Computed values

At the HISS level, a Ga dangling bond (backed by three N) with added OH near the interface of Al2O3 on Al0.25Ga0.75N(0001) (0.8 Å into the Al0.25Ga0.75N from interface 1, the Ga face, (0001), of Al0.25Ga0.75N against Al2O3) (remark: one site in one model; the site was built around H, so may be tight; a lower structure may be missing; the passivant also bonds to other atoms; not checked against measurements) shows a passivation reaction energy (negative if exothermic) exchanging atoms with O2 molecules and H2 molecules (Fermi level at mid-gap of Al0.25Ga0.75N) of -3.11 eV and a passivation reaction energy (negative if exothermic) from H2O, releasing 1/2 H2 (Fermi level at mid-gap of Al0.25Ga0.75N) of -0.35 eV.
According to ωB97M-V//r²SCAN+rVV10, NH₃ adsorbed on a bare anatase TiO₂(101) slab (coverage 0.86 per nm², intact) has an electronic adsorption energy ΔE_ads, exothermic negative of -1.28 eV.
At the r²SCAN+rVV10 level, AlMe2(OiPr) adsorbed on bare amorphous InGaZnO4 (coverage 0.86 per nm², intact) (remark: one small patch, and a learned potential made the glass) shows a shortest interfacial O-Zn bond, adsorbate O to substrate Zn of 1.96 Å, a shortest interfacial Al-O bond, adsorbate Al to substrate O of 1.83 Å, a largest Δr(Al–O) upon adsorption of 0.162 Å, a largest Δr(C–O) upon adsorption of 0.041 Å and a largest Δr(Al–C) upon adsorption of 0.023 Å.
At the optB88-vdW on rev-vdW-DF2 geometries level, an ordered monolayer of the silanetriol C12H12O3Si (O-H* + R-Si(OH)3 → O-Si(OH)2R* + H2O, R = biphenyl-4-yl) on α-quartz SiO2(0001) with 9.7 geminal silanols per nm² (4.87 molecules per nm², 2 per cell) (remark: this kind of calculation missed its lab check; such changes were mostly too negative; the silanes aren't cross-linked; includes a rearrangement of the surface) shows a Φ_coated − Φ_uncoated (step in E_vac at zero band bending) of -1.70 eV.